Simulation summary

the (10-13) GaHfCu2 surface [P6_3/mmc] was studied in r2SCAN, where its γ_surf equals 1.96 J m⁻². Within r2SCAN, a (10-14) slab of TlSbTe2 (thallium antimony ditelluride) [R-3m] is found to have a γ_surf of 0.19 J m⁻².